crystal & symmetry & case & method & remark & result \\
\hline
orthorhombic (Pca2_1) Hf0.5Zr0.5O2(001) ferroelectric capacitor with Mo(110) electrodes at zero bias & - & 8 cation planes thick, ordered alloy, bcc Mo strained to fit the film, abrupt single-domain model, polarization counted from cubic fluorite, with 1/2 O added for each outermost cation at its top interface, at the top electrode & TASK on r2SCAN+rVV10 geometries & the same calculation in r2SCAN+rVV10 missed its lab check; includes any change in the interface's bonding & change in the electron barrier on polarization switching (pointing away from the electrode minus toward it) -0.08 eV \\
amorphous phase of In-Ga-Zn-O with 10:1:1 cation stoichiometry & - & In atom (with a share of the trapped electrons; neighbours O at 2.12, 2.15 and 2.16 Å; nearest metal In at 2.87 Å; 1.53 Å from the defect) at an O vacancy (charge 0; the missing O was bonded to 3 In; nearest metals In at 1.5 Å, In at 1.9 Å, In at 2.6 Å, In at 3.0 Å and In at 3.5 Å) & HSE06 on r2SCAN geometries & such values missed their lab check, which had only other elements; a learned potential made the glass & quadrupole coupling C_Q of ¹¹⁵In -229 MHz; field-gradient asymmetry η 0.32 \\
Co(CH3C(O)CHC(CH2)O)(acac) adsorbed on Si-terminated CoSi2(111) & - & acac: acetylacetonate & r2SCAN+rVV10//rev-vdW-DF2 & the same calculation in rev-vdW-DF2 missed its lab check & formation energy (against Co(s), CH4(g), H2O(g) and H2(g)) 10.50 eV \\
amorphous InGaZnO4 & - & In atom (bonded to 5 O; 2.55 Å from the defect) at interstitial H (charge +1; as a hydroxyl; nearest metals Ga at 2.3 Å, Zn at 2.5 Å, Zn at 2.5 Å, In at 2.6 Å and Zn at 2.7 Å) & DFT-r2SCAN & such values missed their lab check, which had only other elements; a learned potential made the glass & quadrupole coupling C_Q of ¹¹⁵In 186 MHz; field-gradient asymmetry η 0.63 \\
titanium(III) nitride & Fm-3m & Na at an interstitial site & PBEsol on r2SCAN geometries & not checked against measurements & solution energy (against bulk Na) 10.10 eV \\
bare (0001) β-Si3N4 & - & surface Si atom (bonded to 3 N, and to S of the adsorbate; 0.3 Å below the adsorbate-free surface's top heavy atom) beside reacted EtSH (split into C2H5S (on N and Si) and H (on Si)), adsorbate coverage of 0.67 per nm² & PBEsol ΔSCF on r2SCAN+rVV10 geometries & its lab check passed, but had no case like this; the surface is metastable, as it has a lower form; other products may be lower & core-level Si 2p3/2 binding energy (from the vacuum level of the adsorbate-free surface, calibrated to one measured line) 106.82 eV; core-level Si 2p3/2 binding-energy shift (relative to the substrate's own line) 0.09 eV \\
interstitial Cl in amorphous In-Ga oxide (In:Ga = 2:1) & - & mean over sites, Fermi level at the conduction band minimum, against ½Cl2 & DFT-HSE06 & a learned potential made the glass; not checked against measurements & formation energy (charge -1) -0.27 eV \\
non-crystalline SiO2 & - & reaction Si-O + H2S → Si-SH + H-O of one molecule with one Si-O bond, for one 1.64 Å Si–O bond selected for low product energy, attacked Si coordinated by 4 O, leaving O by 2 Si, Si–O–Si angle 128° & PBE0-D3(BJ) on r2SCAN+rVV10 geometries & a learned potential made the glass & calculated gap of the cell at Γ (before the molecule comes) 8.24 eV; calculated gap of the cell at Γ (with the molecule beside it, before it reacts) 6.13 eV; calculated gap of the cell at Γ (at the transition state) 7.40 eV; calculated gap of the cell at Γ (in the product) 6.37 eV \\
freestanding (110)-oriented monoclinic Hf0.5Zr0.5O2 (P21/c) thin film with a thickness of 8 cation layers & - & ordering: alternating Hf/Zr planes, biaxial strain: -1.5%, adsorbates: none & r2SCAN+rVV10 & this method missed its lab check & change from the bulk in the spacing between cation layers 1 and 2 (counted from the face with the higher vacuum level) -15.9 %; change from the bulk in the spacing between cation layers 2 and 3 (counted from the face with the higher vacuum level) 7.4 %; change from the bulk in the spacing between cation layers 3 and 4 (counted from the face with the higher vacuum level) -5.0 %; change from the bulk in the spacing between cation layers 4 and 5 (counted from the face with the higher vacuum level) 3.0 %; change from the bulk in the spacing between cation layers 5 and 6 (counted from the face with the higher vacuum level) -5.2 %; change from the bulk in the spacing between cation layers 6 and 7 (counted from the face with the higher vacuum level) 7.3 % \\
gas-phase dissociation PGMEA⁺ (rearranged) → CH3OCH2CHCH3 + OAc⁺ (rearranged) & - & parent molecule: 1-methoxy-2-propyl acetate & ωB97M-V//ωB97X-D3(BJ) & not checked against measurements & dissociation energy at 0 K 3.18 eV \\
gaseous MoOI2 & - & name: diiodooxomolybdenum & ωB97M-V//ωB97X-D3(BJ) & not checked against measurements; unsure, as CCSD(T) disagrees & vertical ionization energy 8.95 eV \\
CH3CH(CH)NC(CH3)N* → CH3CH(C)NC(CH3)N* + H* on Co(0001) & - & - & RPBE//rev-vdW-DF2 & - & activation barrier from the adsorbed reactant 0.62 eV \\
aqueous cleavage of the Si-H bond of Si(SiH3)3-H (a cluster model of silicon) by F⁻ with NH4⁺ & - & associative route in 1 M pre-associated etchant with 3 extra explicit solvent waters & LC-ωPBE-D3(BJ)/SMD//B3LYP-D4 & this method missed its lab check; the change with temperature is unreliable & log10 of the Eyring rate per bond in s⁻¹ (80 °C, 1 mol/L of preassociated etchant) -4.0 \\
amorphous TiO2 with 4.1 OH per nm² & - & inhibitor layer of 3-hexyne (bound by hexyne + H* → C6H11*), 1.46 nm² cell & HSE06-D3(BJ)//r2SCAN+rVV10 & r2SCAN+rVV10 missed its lab check on layers' densities and losses; one patch of a glass that a learned potential made; sensitive to the site & saturation coverage (until sites run out or further molecules gain over 0.7 eV less than the first) 2.7 molecules per nm² \\
oxidation of the Si–Si bond in the silicon cluster model SiH2(OH)-Si(OH)3 by HO2⁻ in aqueous solution & - & stepwise oxidation mechanism, 3 additional explicit waters, etchant concentration 1 mol/L & r2SCAN-D4/SMD//B3LYP-D4 & this method missed its lab check & Gibbs energy barrier at 25 °C (largest rise from the reactants or any minimum reached first) 20.0 kJ/mol; log10 of the Eyring rate per bond in s⁻¹ (25 °C, 1 mol/L of etchant) 9.3 \\
unsupported (100) nanosheet comprising 6 cationic layers of orthorhombic Pca21-HfO2 & - & c-axis polarization, substitution of 2 Cl for one O on both sides of the slab (1 per side, cell area 25 Å²) & r2SCAN+rVV10 & not checked against measurements; the k-mesh can miss a band edge & ionisation energy (mean of both faces) 8.32 eV; electron affinity (mean of both faces) 4.07 eV; calculated band gap (counting any surface states) 4.25 eV \\
Mo(C6H6)* ⟶ Mo* + C6H6* dissociation on the Si-terminated (112) facet of MoSi2 (tetragonal phase) & - & - & optB88-vdW//rev-vdW-DF2 & this method puts whole depositions too far uphill & reaction energy (each species adsorbed separately) 1.58 eV \\
Cu substituting for Si at the (101) twin boundary in MnP-type NiSi & - & substituting on the most compressed Si site, one solute atom per 1.01 nm² & DFT-r2SCAN & not checked against measurements & segregation energy from a substitutional site in bulk NiSi (negative if bound) 0.52 eV \\
diplatinum silicide & I4/mmm & Si self-interstitial & DFT-PBEsol & the same calculation in r2SCAN missed its lab check on diffusion in compounds & migration barrier (in the basal plane) 1.27 eV; activation energy of diffusion, formation plus migration (in the basal plane, stoichiometric crystal at 300 °C) 4.00 eV \\
magnesium monoxide & Fm-3m & Li on the Mg site, net charge -1 e & DFT-r2SCAN & - & displacement of Li from the lattice site 0.00 Å \\
gas-phase dissociative electron attachment e⁻ + PhEt → Ph + C2H5⁻ & - & parent molecule: ethylbenzene & r2SCAN-D4//ωB97X-D3(BJ) & not checked against measurements & thermochemical threshold energy at 0 K 4.36 eV \\
gaseous V(NMe2) & - & name: (dimethylamido)vanadium & binary-encounter-Bethe (BEB) theory on Hartree-Fock orbitals with an ωB97M-V threshold & not checked against measurements; Hartree-Fock's electronic state may differ from DFT's & peak total electron-impact ionization cross section 12.2 Å²; electron energy at the peak of the ionization cross section 70 eV \\
CuAu-type InGaAs2 & - & Ru on the Ga site, chemically ordered alloy, most stable configuration at every charge state & DD-r2SCAN & not checked against measurements & lowest principal value of the elastic dipole (positive if it expands the crystal) (charge 0) -4.1 eV; middle principal value of the elastic dipole (positive if it expands the crystal) (charge 0) -3.3 eV; highest principal value of the elastic dipole (positive if it expands the crystal) (charge 0) 2.4 eV \\
polar Pca2₁ phase of Hf0.5Zr0.5O2 with 6.25 cat.% La and compensating vacancies on 1.56% of O sites & - & (111) film, equibiaxial strain -1%, one SQS realization, cell contents Hf15Zr15La2O63 & r2SCAN+rVV10 & - & volume per cation site 33.82 Å³; mean polar displacement of the anions from their fluorite sites 0.282 Å; mean in-plane stress (positive if tensile) -3.5 GPa \\